First-principles data

monoclinic HfO2 (space group P21/c), interstitial N, net spin 1 μB at charge 0 and 0 μB at charge -1; HSE06 + one-dimensional multiphonon theory (remark: such values missed their lab check badly, and real capture can be far faster); σ_n(T = 300 K) for direct multiphonon capture of an electron at a defect of charge 0: 4.2e-19 cm²; σ_n(T = 150 K) for direct multiphonon capture of an electron at a defect of charge 0: 6.5e-20 cm²; σ_n(T = 450 K) for direct multiphonon capture of an electron at a defect of charge 0: 2.2e-18 cm²; direct multiphonon electron capture coefficient at 300 K for the defect in charge state 0: 3.9e-12 cm³/s; thermal activation energy of σ_n near 300 K, electron capture at q = 0: 0.10 eV
4H-CSi, H-P pair (Hᵢ–P_Si), quasi-cubic (k) Si site, total magnetic moment 0 μB for q = +2 and 1 μB for q = +1, metastable configuration for q = +1; HISS + one-dimensional multiphonon theory with HSE06 coupling (remark: one charge is never the lowest (negative U); it has rearranged away from the named sites; the pair isn't bound at some charges; one vibration describes it poorly; from an extrapolated curve; near or past the s-wave limit, so it only shows fast capture; such values missed their lab check badly, and real capture can be far faster); σ_n(T = 300 K) for direct multiphonon capture of an electron at a defect of charge +2: 1.2e-12 cm²
wurtzite GaN, Ru replacing Ga, overall spin moment 3 μB when the defect charge is 0, 4 μB when it is -1, metastable arrangement when it is 0; r²SCAN + one-dimensional multiphonon theory with HSE06 coupling (remark: a lower electronic state was found; the spin is unsure; the carrier changes its orbital on the way; from an extrapolated curve; other routes probably dominate; such values missed their lab check badly, and real capture can be far faster); direct multiphonon hole capture cross-section at 300 K, charge state -1: 6.3e-24 cm²
β-N₄Si₃, Pd replacing Si, total magnetization (μB): 1 for q = +1, 2 for q = 0; HSE06 + one-dimensional multiphonon theory (remark: the spin is unsure; such values missed their lab check badly, and real capture can be far faster); direct multiphonon hole capture cross-section at 300 K, charge state 0: 5.9e-15 cm²; direct multiphonon hole capture cross-section at 150 K, charge state 0: 9.1e-15 cm²; direct multiphonon hole capture cross-section at 450 K, charge state 0: 4.4e-15 cm²; C_p (300 K, direct multiphonon capture, defect charge q = 0 before capture): 6.8e-08 cm³/s; local Arrhenius activation energy of the cross-section for capturing a hole at charge 0, near 300 K: -0.02 eV
diamond cubic Si, interstitial vanadium, total magnetization (μB): 3 for q = +2, 4 for q = +1; r²SCAN + one-dimensional multiphonon theory with HSE06 coupling (remark: this level is far from its measurements; other routes probably dominate; such values missed their lab check badly, and real capture can be far faster); direct multiphonon hole capture cross-section at 300 K, charge state +1: 5.1e-23 cm²